## SrRuO3 in I4/mcm, +1.5% biaxial strain in the (001) plane
GGA-PBE results
net magnetization: 0.3 Bohr magnetons per atom
experiment: unstrained SrRuO3 (orthorhombic perovskite, Pnma): saturation moment per atom = 0.28 μB